Simulation summary

r2SCAN gives a defect pair of a C dopant on an O site and an O-site vacancy in ordered Hf₀.₅Zr₀.₅O₂ in Pc (orthorhombic (polar), alternately stacked (001) planes of Hf and Zr, defect charge +2, first site: O–Hf 2.04–2.14 Å (×2) and O–Zr 2.17 Å (×1), second site: O–Zr 2.03–2.16 Å (×2) and O–Hf 2.13 Å (×1)) a net Bader charge of one oxygen atom located 3.2 Å from the centre of the defect of -1.35 e, a mean Bader charge on 2 O atoms at 3.3 Å from the defect centre of -1.35 e, a net Bader charge of one oxygen atom located 3.4 Å from the centre of the defect of -1.33 e, a net Bader charge of one zirconium atom located 3.6 Å from the centre of the defect of 2.64 e, a net Bader charge of one oxygen atom located 3.6 Å from the centre of the defect of -1.33 e and a net Bader charge of one zirconium atom located 3.8 Å from the centre of the defect of 2.63 e.
r2SCAN on r2SCAN+rVV10 geometries predicts that a surface O atom (bonded to 4 Al; 3.5 Å below the surface's top heavy atom; one of 10 alike) of fluorinated α-Al2O3(1-102), with 8.2 terminal F and 8.2 bridging F per nm² (remark: the surface is metastable, as it has a lower form) has a ground-state partial charge on O from Bader analysis of -1.66 e and an O Bader charge (core-hole state, incl. hole charge) of -0.95 e.
r2SCAN on r2SCAN+rVV10 geometries gives an O atom (in C9H17HfN2O3; bonded to 2 O) of the adsorbed product of the step O-Hf(C5H5)(NMe2)2* + O3 → O-Hf(NMe2)2(C5H5O3)* (earlier: HfCp(NMe2)3 binds at O-H and loses NMe2 as HNMe2) on hydroxylated α-cristobalite SiO₂(101) (single silanols, 4.9 OH/nm²) (at a coverage of 0.61/nm²) (remark: the product may have lower forms) a ground-state partial charge on O from Bader analysis of -0.06 e.
r2SCAN predicts that Rh on Hf's site in monoclinic HfO2 in P21/c (charge -3) has a Bader charge on a single O atom at 2.0 Å from the defect centre, the lower of 2 distinct values there of -1.27 e, an O QTAIM charge (single atom, 2.0 Å from the defect centre, higher-valued of 2 site types there) of -1.19 e, a mean Bader charge on 2 O atoms at 2.1 Å from the defect centre of -1.25 e, a net Bader charge of one hafnium atom located 2.7 Å from the centre of the defect of 2.56 e, a net Bader charge of one hafnium atom located 3.0 Å from the centre of the defect of 2.60 e and a mean Bader charge on the 2 O atoms in the lower-valued of 2 groups at 3.1 Å from the defect centre of -1.29 e.
r2SCAN predicts that a defect pair of an O-site vacancy and a H interstitial defect in quartz-type GeO₂ (charge state +1) (remark: the vacancy's electrons may be shared out unevenly) has a mean Bader charge on 2 O atoms at 2.9 Å from the defect centre of -1.25 e, a net Bader charge of one germanium atom located 3.0 Å from the centre of the defect of 2.51 e, a net Bader charge of one germanium atom located 3.3 Å from the centre of the defect of 2.51 e, a net Bader charge of one oxygen atom located 3.4 Å from the centre of the defect of -1.24 e, a net Bader charge of one oxygen atom located 3.7 Å from the centre of the defect of -1.25 e and a net Bader charge of one germanium atom located 3.8 Å from the centre of the defect of 2.52 e.
r2SCAN on r2SCAN+rVV10 geometries gives an O atom (in CO2; bonded to C, and to In of the surface) of reacted CO2 (turned into CHO3 (with OH from the slab, on In and Zn)) on amorphous InGaZnO4 with 6.9 OH per nm² (coverage 0.86 per nm²) (remark: one small patch, and a learned potential made the glass; the surface is metastable, as it has a lower form; other products may be lower) a ground-state partial charge on O from Bader analysis of -1.26 e, an O Bader charge (core-hole state, incl. hole charge) of -0.71 e and a ΔN_Bader of the adsorbate (core-hole state minus ground state, overestimates charge transfer) of 0.36.
r2SCAN on r2SCAN+rVV10 geometries gives a surface O atom (bonded to 3 Ir, and to Si of the adsorbate; 0.2 Å above the adsorbate-free surface's top heavy atom) beside intact adsorbed SiH2I2 on 0.25 ML O(fcc)/Ir(111)-(2×2) (at a coverage of 0.98/nm²) (remark: at best metastable, as a reacted form is lower) a ground-state partial charge on O from Bader analysis of -1.17 e and an O Bader charge (core-hole state, incl. hole charge) of -0.83 e.
r2SCAN gives a substitutional O dopant in diamond-cubic Ge (at the measured lattice, charge -2, atom: O with 2 Ge at 1.82 to 1.83 Å, part of the defect) a ground-state q_Bader(O) of -1.22 e.
r2SCAN on r2SCAN+rVV10 geometries gives an O atom (in C6H5CoO; bonded to C, and to Ru of the surface) of reacted CoCp(CO)2 (split into C6H5CoO (on Ru) and CO (on Ru)) on bare Ru(0001) (coverage 0.99 per nm²) (remark: other products may be lower) a ground-state partial charge on O from Bader analysis of -1.13 e, an O Bader charge (core-hole state, incl. hole charge) of -0.76 e and a ΔN_Bader of the adsorbate (core-hole state minus ground state, overestimates charge transfer) of 0.85.
r2SCAN gives a defect pair of a F dopant on an O site and an O-on-N antisite defect in sinoite (Si₂N₂O) (charge -2, atom: O with 2 Si at 1.60 to 1.76 Å, 2.4 Å from the defect) a ground-state q_Bader(O) of -1.61 e and a defect-induced change in the Bader charge on oxygen of 0.03 e.
r2SCAN gives a defect pair of a Cl dopant on a C site and an O interstitial defect in 4H-SiC (4H polytype, charge +1, on the C site with 4 Si at 1.89 Å, atom: O with 2 Si at 1.64 Å, part of the defect) a ground-state q_Bader(O) of -1.64 e.